Calculated properties

Compound; Space group; System; Functional; Remark; Result
alpha-quartz SiO2; -; As_Si, most stable geometry for each charge state; DD-r2SCAN; not checked against measurements; "Ω_rel for q = +1 with EF at the valence-band maximum -8.4 Å³; V_rel (q = +1, EF = CBM) 12.2 Å³; sensitivity of the defect formation energy to biaxial tensile strain in the (001) plane, charge state +1, electron chemical potential at the VBM 44 meV/%; strain derivative of the defect formation energy for uniaxial stress along [100] (tensile strain positive), charge state +1, EF at the VBM, minimum over defect orientations 13 meV/%; max. dE_f/dε over orientations (uniaxial stress ∥ [100], tensile ε > 0, q = +1, EF = E_VBM) 22 meV/%"
Sb-substituted 4H-SiC (P63mc, 2.78% of Si atoms replaced, dopant density 1.3×10²¹ cm⁻³); -; ordered neutral k-site dopants, 4 C neighbors, undoped-host lattice (r2SCAN), site sym. 3m, w/o SOC; r²SCAN; "not checked against measurements; another form is close in energy, and other methods may prefer it"; EF − EC 0.379 eV
gaseous FeCp(NH2); -; name: amido(cyclopentadienyl)iron; B2GP-PLYP-D3(BJ)//ωB97X-D3(BJ); "not checked against measurements; spin-contaminated; an electronic state is unsure"; "electron affinity at the fixed neutral geometry -0.17 eV; adiabatic electron affinity -0.01 eV; negative-ion vertical detachment energy 0.10 eV"
e + SiFClI2 → Cl + SiFI2+ + 2e (dissociative ionization, gas phase); -; -; r2SCAN-D4//ωB97X-D3(BJ); not checked against measurements; thermochemical threshold Eth(0 K) 12.07 eV
In-Ga-Zn oxide (amorphous, 3:1:2 metal atomic ratio); -; Ga atom (bonded to 4 O at 1.79 to 1.95 Å), quenched sample no. 4, free of defects; r2SCAN with semicore states; "such values missed their lab check; a learned potential made the glass"; ⁷¹Ga QCC (C_Q) 26.4 MHz
Cu; Fm-3m; solute Si on the (100) surface, unreconstructed, with the step along [011], on the vicinal (9 -1 1) surface with terraces 11.4 Å wide, one Si per 7.6 Å of step, with Si in place of a step-edge Cu atom; PBEsol; converged only to about 0.04 eV; work function minus that of the bare surface 0.08 eV
clean Si(001)-(2×1) under +3.0% biaxial strain; -; "reaction SiHCl3(g) → SiHCl2* + Cl* (dissociative adsorption; the two halves go to the two atoms of one dimer) at whichever two nearby dimer atoms give the lowest path (bare Si and bare Si), 2.51 nm² surface cell"; transition-state theory on HSE06-D3(BJ)//r2SCAN+rVV10; "r2SCAN+rVV10 missed its lab check on barriers; a barrierless path may exist"; "log10 of the rate in s⁻¹ per unoccupied site for gas-phase reactant at 1 Torr crossing the barrier at 400 °C 3.6; log10 of the rate in s⁻¹ per unoccupied site for gas-phase reactant at 1 Torr crossing the barrier at 600 °C 3.1; log10 of the rate in s⁻¹ per unoccupied site for gas-phase reactant at 1 Torr crossing the barrier at 800 °C 2.8; log10 of the rate in s⁻¹ per unoccupied site for gas-phase reactant at 1 Torr crossing the barrier at 1000 °C 2.6; log10 of the surface reaction rate constant in s⁻¹, starting from the adsorbed state, at 400 °C 11.3; log10 of the surface reaction rate constant in s⁻¹, starting from the adsorbed state, at 600 °C 11.4"
the reaction CuCl* → Cu* + Cl* on Al-terminated θ-CuAl2(001) precovered with 4.1 CH3 per nm²; -; 1.46 nm² cell; harmonic transition-state theory on optB88-vdW//rev-vdW-DF2; "the same calculation in rev-vdW-DF2 missed its lab check on clean surfaces' barriers; the surface itself rearranges; no saddle, as the path falls straight to the products"; log10 of the reactive sticking coefficient at 300 °C, neglecting site blocking by the layer 0.0
W(NtBu)2(NMe2)2 adsorbed on Si0.5Ge0.5(100)-(2×1), with one Cl on each dimer atom; -; molecular adsorption, coverage 0.41 nm⁻²; rev-vdW-DF2//r2SCAN+rVV10; "not checked against measurements; the gap nearly closes, so it's sensitive to the cell and method; one random arrangement of the alloy"; adsorption energy E_ads (negative = exothermic) -0.54 eV
aqueous-phase reaction of H2O with SiH2(OH)-SiH2OH (Si cluster model) that breaks the Si-Si bond; -; extra explicit H2O: 3, medium: pure water, path: associative, not the lowest found; DLPNO-CCSD(T)/CBS//B3LYP-D4 plus ωB97M-V/SMD solvation; this method missed its lab check; Gibbs free energy barrier at 25 °C (largest rise from the reactants or any preceding minimum) 126.2 kJ mol⁻¹
RuSi; Pm-3m, No. 221; under uniaxial tension along [111], all other stress components relaxed; r²SCAN; past the first instability in r2SCAN; "stored elastic energy at 10% elongation 69.9 meV/atom; stored elastic energy at 12.5% elongation 102.6 meV/atom; stored elastic energy at 15% elongation 137.7 meV/atom; stored elastic energy at 17.5% elongation 174.1 meV/atom; stored elastic energy at 20% elongation 211.0 meV/atom; stored elastic energy at 22.5% elongation 247.8 meV/atom"
a vacancy of Pb at the 180° domain wall on (100) in tetragonal PbTiO3; -; with a and b clamped to SrTiO3, charge -2, defect at (0, 0, 0) of the non-polar parent's cell, one defect per 65 Å² of wall, wall moving held flat; PBEsol on r2SCAN+rVV10 geometries; "not checked against measurements; uncorrected for its images' field, which can attract the wall"; "Ea for the wall step through the defect, easier direction 0.248 eV; energy barrier for the DW to step through the point defect, hard direction of motion 0.361 eV; overall energy barrier for the domain wall to pass the defect, easier direction 0.492 eV; Ea for domain-wall motion past the defect (overall, hard direction) 0.493 eV"
e + RhH(CO) → H + Rh(CO)+ + 2e (dissociative ionization, gas phase); -; -; ωB97M-V//ωB97X-D3(BJ); "not checked against measurements; unsure, as CCSD(T) disagrees"; thermochemical threshold Eth(0 K) 10.32 eV
gaseous tris(acetylacetonato)indium (In(acac)3); -; "C atom (bonded to H and 2 C; one of 3 alike), isolated-molecule calculation"; RPBE ΔSCF on r2SCAN+rVV10 geometries; its lab check passed, but lacked some of these elements; "C 1s BE (vs. E_vac, one-point calibration to experiment) 289.32 eV; XPS chemical shift of C 1s vs. C bonded to 4 H in CH4(g) -1.52 eV"
hydroxylated monoclinic HfO2(-111), with 2.3 terminal OH and 2.3 bridging OH per nm²; -; reaction O-H* + SiH3(NSi2H6) → O-SiH3* + disilazane (first ligand exchange), 1.31 nm² cell; rev-vdW-DF2//r2SCAN+rVV10; "r2SCAN+rVV10 missed its lab check on barriers; a more strongly bound state lies off this path; other bonds change too"; forward reaction barrier from the adsorbed state 0.35 eV
the reaction CH3CH(CH3)CH3* → CH3CH(CH2)CH3* + H* on Al/Ir-terminated IrAl(110); -; -; harmonic transition-state theory on r2SCAN+rVV10//rev-vdW-DF2; the same calculation in rev-vdW-DF2 missed its lab check on barriers; "decadic logarithm of the forward rate coefficient in s⁻¹ at 200 °C 5.8; decadic logarithm of the forward rate coefficient in s⁻¹ at 300 °C 7.0; decadic logarithm of the forward rate coefficient in s⁻¹ at 400 °C 7.8; log10 kb (s⁻¹ per site, unit coverages) at 300 °C 6.4; log10 of the probability of reaction per surface impingement from the gas at 300 °C -3.6"